Calculated properties

W6PtCu in P4/mmm was studied in r²SCAN, where its crystal density equals 18.51 g/cc, its average nearest-neighbour interatomic distance equals 2.760 angstrom, its cell length a equals 3.945 angstrom, its c equals 7.849 angstrom and its ⟨dNN⟩ (Cu site, 12-fold coordination) equals 2.763 angstrom.
HfMnRhRu in P-42m was studied in GGA-PBEsol, where its crystal density equals 12.14 g/cc, its average nearest-neighbour interatomic distance equals 2.672 angstrom, its cell length a equals 6.255 angstrom, its c equals 6.118 angstrom and its ⟨dNN⟩ (Ru site, 14-fold coordination) equals 2.867 angstrom.